Calculated properties

At the DFT (r2SCAN) level, Y3ScIn2N6 (Pmmm) shows a lattice constant a of 3.381 Å, a lattice constant b of 4.758 Å and a lattice constant c of 10.12 Å.
According to DFT-PBE, a (110)-oriented film of WGeSi (thickness ≈ 14 Å) has a lattice constant a of 4.648 Å, a lattice constant b of 8.078 Å, a mean distance to the nearest neighbour of 2.581 Å and a height between the outermost atoms of 12.03 Å.
At the DFT-PBEsol level, LiSrTiH6 (F-43m) shows a lattice constant a of 7.568 Å.
At the rev-vdW-DF2 level, 3R-molybdenum ditelluride (R3m, rhombohedral) shows a lattice constant a of 3.556 Å, a lattice constant c of 21.16 Å, a density of 7.552 g/cm³, a mean distance to the nearest neighbour of 2.739 Å and a mean spacing of the layers of 7.052 Å. As measured, MoTe2 (hexagonal, P63/mmc) has a density of 7.7 g/cm³ (298 K).
According to DFT (LDA), MoW2NbSi8 (P2/m, monoclinic) has a lattice constant a of 6.395 Å, a lattice constant b of 3.195 Å and a lattice constant c of 8.492 Å.
At the DFT (r2SCAN) level, the point defect Zn(In) (site 1 of 2) in AlIn2P3 (P3m1, trigonal) (1 of 8 replaced) shows a lattice constant a of 4.029 Å, a lattice constant c of 9.958 Å, a mean distance from the doped site to its 4 nearest neighbours of 2.369 Å and a change in volume per atom of -2.287 %.
At the DFT-PBE level, the point defect Sb(Te) in Cd4Te3Se (P-43m, cubic) (1 of 12 replaced) shows a lattice constant a of 6.511 Å, a mean distance from the doped site to its 4 nearest neighbours of 2.787 Å and a change in volume per atom of -0.152 %.
According to DFT-PBE, HfO2 (P42/nmc) has a lattice constant a of 3.602 Å and a lattice constant c of 5.240 Å.